Simulation summary

When O interstitial near the amorphous Al2O3/amorphous InGa3Zn2O8 interface (at a depth of 3.6 Å in amorphous Al2O3 from interface 1, bonded to 1 Al + 1 O for q = +1 and to 4 Al for q = -2) is calculated with r²SCAN (remark: one site in one model; a metastable level in HSE06; the glass itself may hold the carrier; the same calculation in HSE06 missed its lab check), the transition level above valence band of amorphous InGa3Zn2O8 (0/-1) is 1.12 eV.

We ran HSE06 on O interstitial near the amorphous HfO2/amorphous InGa3Zn2O8 interface (located 0.1 Å inside the amorphous HfO2 layer from interface 2, coordinated by 1 In + 2 O at charge +2 and by 2 Ga + 1 In + 1 Zn at charge -2) (remark: one site in one model; the glass itself may hold the carrier; the defect moves or rebonds away from this site; its depth differs with its charge; this method missed its lab check) and found that its transition level above valence band of amorphous InGa3Zn2O8 (+2/+1) is 0.53 eV, its transition level below conduction band of amorphous InGa3Zn2O8 (+2/+1) is 2.33 eV, its transition level above valence band of amorphous HfO2 (+2/+1) is 0.40 eV and its transition level below conduction band of amorphous HfO2 (+2/+1) is 5.16 eV.